Calculated properties

* SiH(CH3)3 adsorbed on the bare (110) surface of Ta, coverage 0.81 per nm², intact: vdW-DF2 (remark: at best metastable, as a reacted form is lower in r2SCAN+rVV10) min. d(H–Ta), adsorbate H to surface Ta 2.09 Å